First-principles data

interstitial H in a-InGaZnO$_{4}$ cooled at a rate of 270 K ps⁻¹ (168-atom sample no. 5) was studied in r2SCAN (remark: a learned potential made the glass; not checked against measurements), where its arithmetic mean of the energies at all O sites, relative to the lowest-energy form found, at charge +1 equals 0.72 eV and its energy standard deviation across all O sites, charge +1 equals 0.42 eV.